Computed values

rMS-RPBEl gives orthorhombic TiWPt2Al4 [Pmm2] (biaxially strained by -1% in the (001) plane) a near-Fermi-level density of states (DOS, window half-width ≈ 0.2 eV) of 0.493 states/eV per atom. DFT-LDA gives tetragonal Ta7Cr [I4/mmm] a near-Fermi-level density of states (DOS, window half-width ≈ 0.2 eV) of 1.275 states/eV per atom. vdW-DF3-opt1 gives orthorhombic MoRu2Al6 [Fmmm] a near-Fermi-level density of states (DOS, window half-width ≈ 0.2 eV) of 0.694 states/eV per atom. DFT (PBEsol) predicts that orthorhombic PbSiGe2 [Amm2] (-0.8% strain applied along the [100] axis) has a near-Fermi-level density of states (DOS, window half-width ≈ 0.2 eV) of 0.097 states/eV per atom, a ΔE vs. the undeformed cell of 0.536 meV/atom and an axial stress under uniaxial loading (tensile positive) of -0.648 GPa. DFT (PBEsol) gives tetragonal Sc5PtAg4 [P4/mmm] (remark: doubtful) a near-Fermi-level density of states (DOS, window half-width ≈ 0.2 eV) of 0.860 states/eV per atom. rev-vdW-DF2 gives cubic boron monoselenide [F-43m] a near-Fermi-level density of states (DOS, window half-width ≈ 0.2 eV) of 0.829 states/eV per atom, a Fermi-surface average of vF of 6.313 10⁵ m/s and a relative energy vs. the R-3m polymorph of 1074 meV/atom. HSE06 hybrid DFT gives tetragonal Re3Ge [I4/mmm] (same cell size and shape as Mn3Ge) a near-Fermi-level density of states (DOS, window half-width ≈ 0.2 eV) of 0.705 states/eV per atom and a Fermi-surface average of vF of 6.192 10⁵ m/s. vdW-DF-C09 predicts that monoclinic V2Se3 [C2/m] (-0.8% strain applied along the [010] axis) (remark: doubtful: the average over energy may be far from the value at the Fermi level itself, and can even change the other way) has a near-Fermi-level density of states (DOS, window half-width ≈ 0.2 eV) of 0.411 states/eV per atom. HSE06 hybrid DFT predicts that cubic tantalum [Fm-3m] has a near-Fermi-level density of states (DOS, window half-width ≈ 0.2 eV) of 0.901 states/eV per atom and a Fermi-surface average of vF of 6.714 10⁵ m/s. optB88-vdW gives tetragonal dizirconium silicide [I4/mcm] (+0.75% strain applied along the [001] axis) a near-Fermi-level density of states (DOS, window half-width ≈ 0.2 eV) of 0.565 states/eV per atom. DFT (PBEsol) gives tetragonal Li3MgGa4 [P-4m2] a near-Fermi-level density of states (DOS, window half-width ≈ 0.2 eV) of 0.351 states/eV per atom. HSE06 hybrid DFT predicts that tetragonal Ta2MoSi2 [P4/mbm] has a near-Fermi-level density of states (DOS, window half-width ≈ 0.2 eV) of 0.412 states/eV per atom, a Hill shear modulus of 136.6 GPa, an aggregate Young's modulus Y (VRH) of 343.7 GPa, an elastic stiffness constant C11 of 428.3 GPa, an elastic stiffness constant C12 of 146.0 GPa and an elastic stiffness constant C13 of 169.2 GPa. DFT (PBEsol) predicts that Cu3Au-type TiIr3 (pressurized to 2 GPa) has a near-Fermi-level density of states (DOS, window half-width ≈ 0.2 eV) of 0.672 states/eV per atom, a Fermi-surface average of vF of 4.898 10⁵ m/s, a Hill shear modulus of 191.3 GPa, an aggregate Young's modulus Y (VRH) of 482.7 GPa, an elastic stiffness constant C11 of 499.0 GPa and an elastic stiffness constant C12 of 257.1 GPa. DFT-LDA predicts that cubic MoAu [Pm-3m] has a near-Fermi-level density of states (DOS, window half-width ≈ 0.2 eV) of 1.574 states/eV per atom and a Fermi-surface average of vF of 3.542 10⁵ m/s. r2SCAN meta-GGA gives trigonal PdAu2In [P3m1] (-0.75% strain applied along the [11-20] axis) a near-Fermi-level density of states (DOS, window half-width ≈ 0.2 eV) of 0.358 states/eV per atom, a Fermi-surface average of vF of 7.662 10⁵ m/s, a ΔE vs. the undeformed cell of -0.140 meV/atom and an axial stress under uniaxial loading (tensile positive) of 0.136 GPa. HSE06 hybrid DFT gives hexagonal SrZnSn [P-6m2] a near-Fermi-level density of states (DOS, window half-width ≈ 0.2 eV) of 0.317 states/eV per atom.